Calculated properties

Crystal	Symmetry	Case	Theory	Remark	Net moment [μB/atom]	observed
bcc Fe	Im-3m	-	PBE	-	2.25	saturation moment per atom 2.217 μB
As3Eu2Zn2	No. 12	-	PBE+U	-	2.00	-
CoFe3Ni2	No. 123	under biaxial strain of -1% in the (001) plane	PBE	-	1.75	-
Ga2NNi2	No. 123	lattice fixed to that of Ni2Fe2N	LDA	-	0.00	-
Cr2Ge6Ti	No. 21	-	PBEsol	-	0.22	-
AgC2FeO6	No. 148	-	LDA+U	not the ground state	0.50	-
GeLu2MnTe5	No. 156	lattice fixed to that of Sc2MnGeTe5	rev-vdW-DF2	-	0.55	-
BaCdVO4	I4mm	-	PBEsol	-	0.12	-
CoPtAl2	P4/mmm	-	LDA	-	0.14	-
FeMn5Sn2	No. 38	uniaxially strained by -2% along [010]	PBEsol	-	1.21	-
Cs2MnTe2	Ibam	-4.5% uniaxial strain along [010]	HSE06	-	1.00	-
Co4Fe7Ni3	No. 99	-	PBEsol	-	1.98	-